Simulation summary

DFT-HSE06 run on 4H-silicon carbide, carbon antisite on the silicon site complexed with a silicon-site vacancy, 4H polytype, charge -3, spin 1/2, on the hexagonal site of Si and the quasi-cubic site of Si, about Cs symmetry, nucleus: C with 4 Si at 1.87 to 1.91 Å, 2.91 Å from the atom with the most spin, mean of 2 alike finished: principal ¹³C hyperfine value (smallest in size) = 18.9 MHz, principal ¹³C hyperfine value (middle in size) = 19.0 MHz, principal ¹³C hyperfine value (largest in size) = 29.2 MHz, core-polarization part of the isotropic ¹³C hyperfine coupling = -3.01 MHz